Computed values

amorphous HfO2 surface with OH groups at a density of 6.7 nm⁻², following the adsorption step Ru(PhEt)(Et-chd) + O-H* → O-Ru(PhEt)(Et-chd·H)*, H2 adsorbed, in-plane cell area 1.19 nm², pressure of the gas 10 Pa by transition-state theory on HSE06-D3(BJ)//r2SCAN+rVV10 (remark: not checked against measurements; one patch of a glass that a learned potential made; the precursor's own reaction is doubtful) → log10 of the equilibrium fractional coverage by the intact molecule, ignoring reactions (250 °C) -7.3
amorphous SiO2 with 4.1×10¹⁴ OH/cm², tricarbonyl(trimethylenemethane)ruthenium adsorbed on a full inhibitor layer of phenylphosphonic acid (bound by PhPO3H2 + OH* → PC6H6O3* + H2O; 3.4 per nm²), in-plane cell area 1.45 nm², pressure of the gas 10 Pa by transition-state theory on optB88-vdW//r2SCAN+rVV10 (remark: not checked against measurements; one patch of a glass that a learned potential made; the slab has a lower form; with estimated vibrations) → log10 of the equilibrium fractional coverage by the intact molecule, ignoring reactions (250 °C) -7.3
clean (111) surface of copper, tetrakis(dimethylamido)hafnium adsorbed on a full inhibitor layer of butanoic acid (bound by nPrCOOH → C4H7O2* + ½ H2; 6.1 per nm²), less one molecule per cell,, in-plane cell area 1.48 nm², pressure of the gas 10 Pa by transition-state theory on rev-vdW-DF2//r2SCAN+rVV10 (remark: not checked against measurements; with estimated vibrations) → log10 of the equilibrium fractional coverage by the intact molecule, ignoring reactions (250 °C) -11.1
clean (110) surface of tungsten, MoCl5 adsorbed on a full inhibitor layer of imidazole (bound by imidazole → C3H3N2* + ½ H2; 6.1 per nm²), in-plane cell area 1.48 nm², pressure of the gas 10 Pa by transition-state theory on rev-vdW-DF2//r2SCAN+rVV10 (remark: not checked against measurements; each molecule is taken to wait as the bound ion; the adsorbed precursor is ionized, so this holds only at about one per cell; with estimated vibrations) → log10 of the equilibrium fractional coverage by the intact molecule, ignoring reactions (400 °C) 0.0
Si(100)-(2×1), with one H on each dimer atom, carrying the product of Si-H* + Ru(cymene)(chd) → Si-Ru(cymene)(chd·H)*, H2 adsorbed, in-plane cell area 1.18 nm², pressure of the gas 10 Pa by transition-state theory on ωB97M-V//r2SCAN+rVV10 (remark: not checked against measurements; the precursor's own reaction is doubtful) → log10 of the equilibrium fractional coverage by the intact molecule, ignoring reactions (250 °C) -6.7
a-MoO3 surface (4.1 OH nm⁻²) representing the native oxide of molybdenum, H2O adsorbed on a full inhibitor layer of ethanol (bound by EtOH + OH* → C2H5O* + H2O; 3.4 per nm²), in-plane cell area 1.46 nm², pressure of the gas 10 Pa by transition-state theory on HSE06-D3(BJ)//r2SCAN+rVV10 (remark: r2SCAN+rVV10 missed its lab check on layers' densities and losses; one patch of a glass that a learned potential made) → log10 of the equilibrium fractional coverage by the intact molecule, ignoring reactions (250 °C) -12.0
pristine (100) surface of TiN, Mo(CO)6 adsorbed on a full inhibitor layer of diethyl sulfide (bound by Et2S → C2H5S* + C2H5*; 2.2 per nm²), less one molecule per cell,, in-plane cell area 1.78 nm², pressure of the gas 10 Pa by transition-state theory on rev-vdW-DF2//r2SCAN+rVV10 (remark: not checked against measurements; the inhibitors move aside, over an unknown barrier; with estimated vibrations) → log10 of the equilibrium fractional coverage by the intact molecule, ignoring reactions (250 °C) -7.2
amorphous Al2O3 with 7.2 OH per nm², MoO2Cl2 adsorbed on a full inhibitor layer of octylphosphonic acid (bound by OctPO3H2 → OctPO3H2*; 4.5 per nm²), less one molecule per cell,, 1.11 nm² cell, gas at 10 Pa by transition-state theory on rev-vdW-DF2//r2SCAN+rVV10 (remark: not checked against measurements; one patch of a glass that a learned potential made; the reference layer relaxed to a lower form; the slab has a lower form; with estimated vibrations) → log10 of the equilibrium fractional coverage by the intact molecule, ignoring reactions (400 °C) -8.8
clean (110) surface of molybdenum, Mo(CO)6 adsorbed on a full inhibitor layer of benzenethiol (bound by PhSH → C6H5S* + ½ H2; 2.0 per nm²), less one molecule per cell,, in-plane cell area 1.54 nm², pressure of the gas 10 Pa by transition-state theory on optB88-vdW//r2SCAN+rVV10 (remark: not checked against measurements; the adsorbed molecule has taken so much charge that it has all but reacted; with estimated vibrations) → log10 of the equilibrium fractional coverage by the intact molecule, ignoring reactions (250 °C) 0.0
4H-SiC(0001), with one H on each top Si atom, tricarbonyl(2,3-dimethylbutadiene)ruthenium adsorbed, 0.98 nm² cell, gas at 10 Pa by transition-state theory on HSE06-D3(BJ)//r2SCAN+rVV10 (remark: not checked against measurements; on the hexagonally stacked one of this polytype's two terraces) → log10 of the equilibrium fractional coverage by the intact molecule, ignoring reactions (250 °C) -8.9
clean (0001) surface of cobalt, dicarbonyl(cyclopentadienyl)cobalt adsorbed on a full inhibitor layer of butanethiol (bound by BuSH → C4H9S* + ½ H2; 6.1 per nm²), in-plane cell area 1.47 nm², pressure of the gas 10 Pa by transition-state theory on optB88-vdW//r2SCAN+rVV10 (remark: not checked against measurements; with estimated vibrations) → log10 of the equilibrium fractional coverage by the intact molecule, ignoring reactions (250 °C) -9.6
β-Si3N4(0001) with a mixed termination of Si-H at 6.0 nm⁻² and NH at 6.0 nm⁻², tricarbonyl(2,3-dimethylbutadiene)ruthenium adsorbed, in-plane cell area 1.50 nm², pressure of the gas 10 Pa by transition-state theory on HSE06-D3(BJ)//r2SCAN+rVV10 (remark: not checked against measurements) → log10 of the equilibrium fractional coverage by the intact molecule, ignoring reactions (250 °C) -8.0